crystal; symmetry; functional; remark; result
WVC2; Pmm2; GGA-PBE; doubtful: it includes the strain energy of another functional's geometry; formation enthalpy -0.12 eV per atom
antifluorite Li2Se; -; GW (G0W0 from PBEsol); -; calculated energy band gap 4.30 eV